Simulation summary

Na2AuCoO4 [Pm]
functional: vdW-DF-C09
calculated band gap: 0.5 eV

trigonal ordered Ge0.25Sn0.75S1.5Te0.5 [P3m1, No. 156], strained +3.38% in shear between [11-20] and [1-100]
functional: HSE06+D3(BJ)
calculated band gap: 0.0 eV

tetragonal Mg4Ta2Pd3Pt3 [P4/mmm, No. 123]
functional: HSE06
calculated band gap: 0.0 eV

monoclinic C10H10Cl4N2Pt [C2/m, No. 12]
functional: HSE06+D3(BJ)
calculated band gap: 2.0 eV